Simulation summary

| Compound | Symmetry | System | Functional | Remark | Result |
|---|---|---|---|---|---|
| fluorinated m-HfO2(-111) at a coverage of 18.3 F atoms nm⁻² | - | O atom (bonded to C, and to Hf of the surface; accepting an H bond from O) of intact adsorbed hexafluoroacetylacetone (enol), coverage 0.76 per nm² | r²SCAN on r²SCAN+rVV10 geometries | the surface is metastable, as it has a lower form; a bond of the surface opens | ground-state Bader charge of O -1.21 e; QTAIM charge of O in the presence of the core hole, including the hole's charge -0.73 e; gain in QTAIM electron population of the adsorbate due to the core hole (exaggerates the charge transfer) 0.12 |
| GaInO4Zn | #10 | O-Mg pair (O(i)–Mg(Zn)), Ga and Zn ordered in rows, charge +2, atom: O with 2 O at 1.46 to 1.51 Å, 1 In at 2.29 Å and 1 Mg at 2.39 Å, part of the defect | r2SCAN | - | ground-state Bader charge of O -0.17 e |
| OZn | - | Hg atom occupying a Zn lattice site (Hg(Zn)), charge 0 | r2SCAN | - | ⟨q_Bader⟩ over 4 O atoms at 2.2 Å from the defect centre -1.20 e; net atomic charge from Bader analysis for one O atom 3.2 Å from the center of the defect -1.27 e; ⟨q_Bader⟩ over 10 Zn atoms at 3.3 Å from the defect centre 1.27 e; ⟨q_Bader⟩ over 6 O atoms at 3.8 Å from the defect centre -1.27 e; net atomic charge from Bader analysis for one Zn atom 5.2 Å from the center of the defect 1.27 e |
| p(2×2)-O/Ir(111) (0.25 ML, fcc hollow) | - | surface O atom (bonded to Ir, and to C of the adsorbate; 0.8 Å above the adsorbate-free surface's top heavy atom) beside reacted CF2 (split into CF (on Ir and O) and F (on Ir)), coverage 0.98 per nm² | r²SCAN on r²SCAN+rVV10 geometries | other products may be lower | ground-state Bader charge of O -1.09 e; QTAIM charge of O in the presence of the core hole, including the hole's charge -0.72 e |
| O(2×2)/Ru(0001) surface with hcp-site O at 1/4 ML coverage | - | O atom (bonded to C, and to 2 Ru of the surface; accepting an H bond from O) of intact adsorbed hexafluoroacetylacetone (enol), coverage 0.99 per nm² | r²SCAN on r²SCAN+rVV10 geometries | - | ground-state Bader charge of O -1.04 e; QTAIM charge of O in the presence of the core hole, including the hole's charge -0.71 e; gain in QTAIM electron population of the adsorbate due to the core hole (exaggerates the charge transfer) 0.70 |
| α-cristobalite SiO2(101) with 4.9 single silanols per nm² | - | O atom (in C2H7HfO3Zn; bonded to H and Hf; accepting an H bond from O) of the adsorbed product of the step Hf-O-H* + ZnEt2 → Hf-O-ZnEt* + C2H6 (earlier: HfCl4 binds at O-H and loses Cl as HCl, then H2O replaces the grafted group's Cl with OH, releasing HCl (three times)), coverage 0.61 per nm² | r²SCAN on r²SCAN+rVV10 geometries | the product may have lower forms | ground-state Bader charge of O -1.34 e; QTAIM charge of O in the presence of the core hole, including the hole's charge -0.78 e; gain in QTAIM electron population of the adsorbate due to the core hole (exaggerates the charge transfer) 0.16 |
| Si(100)-(2×1) with one OH and one H coadsorbed on each dimer in a non-alternating arrangement along the row | - | surface O atom (bonded to H and Si, and to Hf of the adsorbate; donating an H bond to O; level with the adsorbate-free surface's top heavy atom) beside intact adsorbed HfI4, coverage 0.85 per nm² | r²SCAN on r²SCAN+rVV10 geometries | - | ground-state Bader charge of O -1.50 e; QTAIM charge of O in the presence of the core hole, including the hole's charge -0.99 e |
| bare TiO2 anatase (101) surface | - | O atom (bonded to H and C; donating an H bond to O) of intact adsorbed HCOOH, coverage 0.86 per nm² | r²SCAN on r²SCAN+rVV10 geometries | - | ground-state Bader charge of O -1.23 e; QTAIM charge of O in the presence of the core hole, including the hole's charge -0.71 e; gain in QTAIM electron population of the adsorbate due to the core hole (exaggerates the charge transfer) 0.18 |
| monoclinic O2Zr | - | Sb atom occupying a Zr lattice site (Sb(Zr)), charge +1, atom: O with 3 Zr at 2.10 to 2.18 Å and 1 Sb at 2.62 Å, 2.6 Å from the defect | r2SCAN | - | ground-state Bader charge of O -1.32 e; shift in the QTAIM atomic charge of O from its value in the defect-free crystal 0.04 e |
| α-Al2O3 | - | Si-N pair (Si(Al)–N(O)), charge 0, atom: O with 1 Si at 1.79 Å and 3 Al at 1.91 to 2.05 Å, 1.8 Å from the defect | r2SCAN | - | ground-state Bader charge of O -1.67 e; shift in the QTAIM atomic charge of O from its value in the defect-free crystal 0.00 e |
| O4SiZr | #141 | zirconium–oxygen divacancy (Va(Zr)–Va(O)), charge -2, atom: O with 1 Si at 1.59 Å and 1 Zr at 2.07 Å, 2.2 Å from the defect | r2SCAN | - | ground-state Bader charge of O -1.45 e; shift in the QTAIM atomic charge of O from its value in the defect-free crystal 0.03 e |
| Ge | Fd-3m | interstitial O at the intrinsic stacking fault on (111), charge 0 | r²SCAN (VASP) | - | net atomic charge of O from Bader analysis, lowest-energy site in the fault -1.2 e; closest oxygen–germanium contact at the energetically preferred site inside the fault 1.790 Å; Q_Bader(O), far from the fault -1.2 e; shortest nearest-neighbour distance d(O–Ge) at a site remote from the fault 1.789 Å; relaxation volume at a bulk-like site far from the fault plane 13.5 Å³ |
| bare rutile SnO2(110) | - | O atom (in ClMoO2; bonded to Mo) of the adsorbed product of the step MoO2Cl2 → MoO2Cl* + Cl*, coverage 0.78 per nm² | r²SCAN on r²SCAN+rVV10 geometries | the product may have lower forms; less sure, as electrons probably drifted into a level that the hole pulls down | QTAIM charge of O in the presence of the core hole, including the hole's charge -0.45 e; gain in QTAIM electron population of the adsorbate due to the core hole (exaggerates the charge transfer) 0.48 |
| ordered Hf0.5Zr0.5O2 | #7 | C atom occupying an O lattice site (C(O)), polar orthorhombic phase, Hf and Zr in alternate (001) planes, charge -2, on the O site with 2 Hf at 2.12 to 2.24 Å and 2 Zr at 2.15 to 2.26 Å | r2SCAN | - | net atomic charge from Bader analysis for one O atom 3.3 Å from the center of the defect -1.33 e; net atomic charge from Bader analysis for one O atom 3.4 Å from the center of the defect -1.33 e; ⟨q_Bader⟩ over 2 O atoms at 3.6 Å from the defect centre -1.34 e; net atomic charge from Bader analysis for one O atom 3.7 Å from the center of the defect -1.33 e; net atomic charge from Bader analysis for one O atom 4.2 Å from the center of the defect -1.33 e; net atomic charge from Bader analysis for one O atom 4.3 Å from the center of the defect -1.32 e |
| bare hexagonal La2O3(0001) | - | surface O atom (bonded to 5 La; 2.0 Å below the adsorbate-free surface's top heavy atom) beside the adsorbed product of the step HfCl4 → HfCl3* + Cl*, coverage 0.83 per nm² | r²SCAN on r²SCAN+rVV10 geometries | the product may have lower forms; a little less sure, as it converged slowly | QTAIM charge of O in the presence of the core hole, including the hole's charge -0.85 e |
| amorphous Al2O3 between W(110) electrodes | - | O atom (bonded to 3 Al at 1.79 to 1.82 Å; 3.5 Å into the amorphous Al2O3 from the electrode's outer plane) in a stack | r2SCAN | one small model of the interface; the stack has a lower, rebuilt form | ground-state Bader charge of O -1.73 e; number of screening electrons drawn onto the core-hole atom in states within roughly 1 eV of the Fermi energy 0.00 |